First-principles data

LaSCl (P2<sub>1</sub>/c)
functional: r2SCAN+rVV10 shifted to the HSE06 gap
direct absorption onset at α = 1 μm⁻¹: 4.02 eV
computed excess of the optical onset over the energy gap: 0.09 eV
direct absorption onset at α = 10 μm⁻¹: 4.06 eV
direct contribution to the absorption coefficient at 589 nm: 0.00 per μm
maximum theoretical PV efficiency for a 0.5-micrometer-thick absorber (direct absorption only): 0.0 %